NH3* + F* → NH2* + HF* on Mo/Si-terminated tetragonal MoSi2(110); harmonic transition-state theory on r2SCAN+rVV10//rev-vdW-DF2 (remark: the same calculation in rev-vdW-DF2 missed its lab check on barriers); log10 of the site-normalized forward rate constant in s⁻¹ at unit coverages, 200 °C -0.6; log10 of the site-normalized forward rate constant in s⁻¹ at unit coverages, 300 °C 1.6; log10 of the site-normalized forward rate constant in s⁻¹ at unit coverages, 400 °C 3.1; log10(k_rev/s⁻¹) at 300 °C, per site at unit coverages 10.2
alpha-aluminium oxide (space group R-3c), Ga substitutional on Al next to Cu at an interstitial site (Ga_Al–Cu_i), charge 0, spin 1/2, about C3 symmetry, nucleus: Al with 6 O at 1.84 to 1.99 Å, 3.35 Å from the atom with the most spin, mean of 3 alike; DD-PBE0 on HSE06 geometries (remark: this charge is never the stable one); spin density integrated over the atom's Voronoi cell 0.001 electrons
gas-phase proton-transfer ligand exchange between Si(CH3)3(N(CH3)2) and CH3CH2OH forming Si(CH3)3(OCH2CH3) + HN(CH3)2; ωB97M-V//ωB97X-D3(BJ) (remark: this method missed its lab check on activation energies); activation enthalpy at 298 K relative to the separated reactants on the singlet surface 72.2 kJ mol⁻¹
N2 adsorbate on the (110) face of chlorinated rutile TiO2, 2.6 terminal Cl/nm² and 2.6 bridging Cl/nm², intact molecule, surface coverage 0.87 nm^-2; HSE06-D3//r2SCAN+rVV10 (remark: not checked against measurements; depends on the slab's thickness); adsorbate binding energy Eb (more negative = stronger binding) -0.42 eV
an extra Cr atom in amorphous InGaZnO4, mean over cells' lowest sites; PBEsol on r2SCAN geometries (remark: not checked against measurements; a learned potential made the glass; an electronic state is unsure); (+4/+3) CTL above the VBM 0.56 eV
aqueous SiH(GeH3)(OH)-H, before any attack on the bond shown by the dash; B3LYP-D4/C-PCM; interatomic distance r(Si-H) for the bond to the departing group 1.482 Å
a free-standing (011) film of 8 cation layers cut from polar orthorhombic (Pca21) ZrO2, polar axis c, with 3 × (O added as a peroxide) on each face per 38 Å² cell; r2SCAN+rVV10 (remark: not checked against measurements; the bare film is only metastable); ionisation energy change ΔIE from the bare film (bulk band-edge reference, two-face average) 2.08 eV
the gas-phase reaction [AlMeCl2]2 → 2 AlMeCl2; PBE0-D3(BJ); ΔS_rxn at 298 K and 1 bar 193 J/(mol K)
W(110) (clean), band of the wag of CH2 bonded to C and S (mixed with the rock of CH3 bonded to C; one mode per cell) at the reacting site after the step EtSH → SEt* + H* (EtSH dissociates at a bond to H), 1.1 nm² supercell; r2SCAN+rVV10 (remark: such values missed their lab check in r2SCAN+rVV10; the product may have lower forms); vibrational frequency in the harmonic approximation 1237 cm^-1; harmonic wavenumber ν̃ of the deuterated analogue (D instead of H) 983 cm^-1
unpassivated clean InN(10-10) surface, reaction GeH4(g) → GeH3* + H* (dissociative adsorption; GeH3 goes to the N atom and H to the In atom) at two top atoms that face each other across a trough (bare In and bare N), surface cell area 1.61 nm²; r2SCAN+rVV10; R(Ge-N) in the transition-state geometry, new bond 2.26 Å; R(H-In) in the transition-state geometry, new bond 1.98 Å; TS bond length of the Ge–H bond that is cleaved 1.67 Å; lower bound on the imaginary frequency of the transition state 94 cm^-1
amorphous In-Ga-Zn oxide (In:Ga:Zn = 3:1:1), Zn atom (with a share of the trapped electrons; neighbours O at 2.07, 2.18, 2.26 and 2.38 Å; nearest metal In at 2.68 Å; 5.28 Å from the defect) at interstitial H (charge -1; as a hydroxyl; nearest metals In at 2.3 Å, Zn at 2.3 Å, Zn at 2.6 Å, In at 2.7 Å and In at 2.8 Å); HSE06 on r2SCAN geometries (remark: such values missed their lab check; a learned potential made the glass; it may ionize in a larger cell; metals trap two of the electrons, and in HSE06 such forms are almost never as stable as charge +1); ⁶⁷Zn quadrupole coupling C_Q (eQV_zz/h) -14.4 MHz; quadrupole asymmetry parameter η 0.70
adsorbed Bi cluster of size n = 4 on Rh(111), unreacted with the surface; r2SCAN+rVV10 (remark: this method missed its lab check; a larger cell may hold a lower, longer shape; the program warned about an electronic state; the slab's magnetism may be an artefact); energy of the heaped or upright form relative to the flat-lying form 3.58 eV
Si (Fd-3m) with Pb on 0.781% of the Si sites (3.9×10²⁰ cm⁻³), periodic array of neutral dopants, at the undoped r2SCAN lattice, no spin-orbit coupling; LAK on r2SCAN geometries (remark: not checked against measurements); rms electron–impurity matrix element times supercell volume at momentum transfer 0.58 Å⁻¹, 0.04 eV from the band edge 30 eV Å³
unmodified tantalum (110), ordered monolayer of the phosphonic acid C6H7O3P (R-PO(OH)2 → RPO3H* + ½ H2, R = phenyl), coverage 4.35 molecules nm⁻², 2 per surface cell; rev-vdW-DF2 (remark: this kind of calculation missed its lab check; such changes were mostly too negative; a ring has leant over, and binds through its carbons; a proton has passed between the heads, so the equation gives their average form); overlayer-induced change in work function ΔW -1.20 eV
bare buckled-dimer Si(100), p(2×2) cell, following iodine adsorption to 13.5 × 10¹⁴ cm⁻², surface unit cell of 1.18 nm²; r2SCAN+rVV10 (remark: a rebuilt layer, which a real surface needn't reach; from a provisional projection); mean ICOHP in the starting surface of the silicon–silicon back bonds that remain intact, surface Si subsequently bonded to 1 added I -5.44 eV; average back-bond ICOHP to Si after surface modification (unbroken bonds, surface Si with 1 added I) -5.28 eV
GaAs (gallium(III) arsenide), Sn substitutional on As (Sn_As), charge 0, spin 1/2, about C1 symmetry, nucleus: As with 4 Ga at 2.45 to 2.48 Å, 3.98 Å from the atom with the most spin; DD-PBE0 on HSE06 geometries (remark: probably depends on the cell's size; sensitive to the k-mesh; the isotropic part lacks core polarization); ⁷⁵As isotropic hyperfine coupling constant a_iso 13.7 MHz; ⁷⁵As anisotropic hyperfine constant b (A∥ = a + 2b) 18.9 MHz
SiO2 on Si0.75Ge0.25(001) strained to Si, Ge atom (bonded to 3 Si at 2.39 to 2.47 Å; 2.0 Å from the defect's centre; 6.6 Å into the Si0.75Ge0.25 from the interface) at a Ge vacancy (charge -1; spin moment 1 μB; 7.7 Å into the Si0.75Ge0.25 from the interface) in a stack; HSE06 ΔSCF (remark: atoms' shifts narrowly missed their lab check; one small model of the interface; the alloy is an ordered stand-in; the mean of any spin-split line); EB(Ge 2p) − ⟨EB⟩(Ge 2p inside defect-free Si0.75Ge0.25) -0.75 eV
perovskite CaTiO3 with 1 Zn for Ca in 8 formula units, stress-free, space group Pm, pseudocubic axes a ≤ b ≤ c; PBEsol on r2SCAN+rVV10 geometries (remark: not checked against measurements); average BEC of Ti along a 6.75 e; mean Born charge of titanium in the b direction 6.69 e; mean Born effective charge Z*cc of Ti 5.97 e; average BEC of O along a -3.06 e; mean Born charge of oxygen in the b direction -3.04 e; mean Born effective charge Z*cc of O -2.81 e
additional antimony atom in the amorphous W4N matrix, initial guess: largest voids, structure relaxed, mean across sites; PBEsol on r2SCAN geometries (remark: not checked against measurements; a learned potential made the glass); incorporation energy with respect to bulk Sb 1.60 eV
RuTi (space group Pm-3m), Os diffusion by exchange with a vacancy, occupying the Ti lattice site, associated with a missing Ti atom; optB86b-vdW on r2SCAN geometries (remark: the same calculation in r2SCAN missed its lab check; may not be converged with the cell's size; an upper bound); Q at fixed vacancy concentration 2.71 eV
amorphous CaMgSi2O6, one Ar atom; r2SCAN+rVV10 (remark: not checked against measurements; a learned potential made the glass); solution energy at the most stable site (relative to the free gas, negative if bound, median of 5 cells) 0.65 eV; ZPE-corrected solution energy at the most stable site (relative to the free gas, negative if bound, median of 5 cells) 0.68 eV
Mo at the Σ3 (112)[1-10] symmetric tilt grain boundary in fcc Cu, substituting for Cu, 1.6 solute atoms per nm²; LDA + Landauer transport (remark: the same calculation in r2SCAN missed its lab check on pure metals' clean boundaries; what a magnetic solute adds depends strongly on the functional; the functionals differ on the solute's moment; may not be converged; its magnetic state is unsure); change in specific resistance relative to the clean grain boundary 0.552 fΩ m²; area-normalized resistance 0.653 fΩ m²; mean electron reflection probability 42.4 %; Landauer conductance per unit cross-sectional area 0.6493 ×10¹⁵ S/m²
CoH(PF3)3 + CH3CH2I → CoH(C2H5)I(PF3)3 (gas phase, oxidative addition); ωB97X-D3(BJ) (remark: a species has a lower, rearranged form; the path may end in a higher isomer of the product; a species is a high-lying singlet, not what would really form); Hirshfeld charge of the cobalt atom in the product -0.18 e
amorphous InGaZnO4 surface model (OH coverage = 6.9 nm⁻²), loss peak (mostly the O-H stretch of hydrogen-bonded OH bonded to Ga and In) in the infrared difference spectrum (after less before, reacting groups only, field normal to the surface, 20 cm-1 line width) of the step O-H* + O-SiMe2(NMe2)* → (O)2SiMe2* + HNMe2 (earlier: SiMe2(NMe2)2 binds at O-H and loses NMe2 as HNMe2), 1.2 nm² supercell; r2SCAN+rVV10 (remark: not checked against measurements; one small patch, and a learned potential made the glass; the product may have lower forms); lost infrared intensity, normalised to one cell and quoted for a single line of matching height 740 km/mol